Q: What does r2SCAN+rVV10 give for CdGeAs₂(100) covered by LaSF(001)?
A: The work of separation is 0.864 J/m², the shortest distance across is 2.42 Å and the interface dipole is -0.269 eV.